According to HSE, SiGe₇ (P4̄m2) (uniaxial [110] strain of -1%) has a calculated band gap of 0.77 eV.

According to HSE, SrAuF5 (P-1) (remark: without LO-TO splitting) has a highest Γ-point phonon frequency of 606 cm⁻¹.

According to r2SCANh, AlTe (R-3m) (+1.5% biaxial strain in the (0001) plane, other dimensions held) has a calculated band gap of 1.73 eV.

At the PET-OMat-S (machine-learned potential) level, Ga₃Al₃P₂Sb₄ (P3m1) (uniaxial [112̄0] strain of +0.75%) (remark: without LO-TO splitting) shows a highest Γ-point phonon frequency of 404 cm⁻¹.